DFT results

Crystal, Symmetry, Functional, Remark, Energy relative to the composition-weighted average of ZrGeO4 and TiGeO4 in their I41/a forms [meV per atom]
ordered Zr0.5Ti0.5GeO4, "I-4, #82", rSCAN, doubtful: it includes the strain energy of another functional's geometry, 16.23